Calculated properties

| Compound | Case | Functional | Remark | Result |
|---|---|---|---|---|
| reaction AlH2(N(CH3)3)* → AlH(N(CH3)3)* + H* on Al/Cu-terminated η2-CuAl(001) (axes b < c < a) | - | RPBE//rev-vdW-DF2 | this method puts whole depositions too far uphill | reaction energy with each species adsorbed separately 0.11 eV |
| gadolinium on the hafnium sublattice at the 90-degree head-to-tail (011) domain wall in Pca21-phase Hf0.5Zr0.5O2 | a twin that exchanges b and c, by the operation (a,c,b), cations ordered in planes that alternate along a, charge -1, defect at (0, 0, 0) of the non-polar parent's cell, one defect per 75 Å² of wall | HSE06 on r²SCAN+rVV10 geometries | not checked against measurements; the periodic cell distorts the wall's potential step; the wall slides freely from some places; a deeper place may be missing; uncorrected for its images' field, which can attract the wall | E_bind (defect–wall, positive when attractive) 0.067 eV |
| monoclinic zirconium(IV) oxide | Ta_Zr–H_i center, charge -1, spin 1/2, about C1 symmetry, nucleus: O with 3 Zr at 2.09 to 2.25 Å, 1 H at 2.17 Å and 1 Ta at 2.17 Å, 2.17 Å from the atom with the most spin | DD-PBE0 on HSE06 geometries | - | Fermi contact hyperfine coupling a_iso of ¹⁷O 2.94 MHz; ¹⁷O anisotropic HFCC A_aniso (A∥ = A_iso + 2A_aniso) -3.05 MHz; CQ(¹⁷O) -1.49 MHz; atomic spin population (Voronoi partitioning) 0.031 electrons |
| hydroxylated β-Ga2O3(010), with 5.8 terminal OH and 5.8 bridging OH per nm² | C atom (in CH2Ga; bonded to 2 H and Ga, and to Ga of the surface) of the adsorbed product of the step O-GaMe2* → O-Ga(CH2)* + CH4 (earlier: GaMe3 binds at O-H and loses Me as CH4), coverage 0.73 per nm² | HSE06 ΔSCF on r²SCAN+rVV10 geometries | its lab check passed, but had no case like this; the product may have lower forms | binding energy Eb of the carbon 1s level with respect to the vacuum level of the surface without adsorbates (calibrated to one measured line) 288.28 eV |
| gaseous LaPhCl2 | name: dichloro(phenyl)lanthanum | binary-encounter-Bethe (BEB) theory on Hartree-Fock orbitals with an ωB97M-V threshold | not checked against measurements | electron-impact TICS at 10 eV 0.337 Å²; electron-impact TICS at 12 eV 1.41 Å²; electron-impact TICS at 15 eV 4.63 Å²; electron-impact TICS at 20 eV 9.93 Å²; electron-impact TICS at 30 eV 16.9 Å²; electron-impact TICS at 50 eV 22.8 Å² |
| aqueous [Pb(H2PO4)2(H2O)3] | roughly square pyramidal, singlet, ligand bound by 2 phosphoryl O, protonated at phosphoryl O ×4; ligand, in any protonation state: phosphate | ωB97M-V/SMD//B3LYP-D4 with no outer waters | - | IAO partial charge of Pb 1.32 e; IAO fragment charge averaged over the H2PO4 ligands -0.75 e; ⟨q_IAO⟩ of the H₂O ligands 0.06 e; IAO charge on the most positive H 0.438 e |
| bare AlN(10-10) | ordered monolayer of the thiol C11H24OS (R-SH → RS* + H*, R = 11-hydroxyundecyl, H* on a surface anion) | BEEF-vdW on rev-vdW-DF2 geometries | this kind of calculation missed its lab check | molecular areal density of lowest energy per molecule (candidates 2.59, 3.24 and 4.32) 3.24 molecules/nm² |
| low-cristobalite SiO2(101) covered with NH2 at an areal density of 4.9 nm⁻² | C atom (in C6H18N3Zr; bonded to 3 H and N; one of 6 alike) of the adsorbed product of the step N-H* + Zr(NMe2)4 → N-Zr(NMe2)3* + HNMe2, adsorption density 0.61 nm⁻² | HSE06 ΔSCF on r²SCAN+rVV10 geometries | its lab check passed, but had no case like this; one of several forms of this termination; the surface is metastable, as it has a lower form; the product may have lower forms | binding energy Eb of the carbon 1s level with respect to the vacuum level of the surface without adsorbates (calibrated to one measured line) 289.76 eV |